Computed values

crystal; symmetry; functional; remark; theoretical electronic band gap [eV]
DyBiO2Cl2; Pmma; HSE06; 4f levels left out; 4.84
Cu₂In₂TeS₃; C2, #5; HSE06; -; 1.16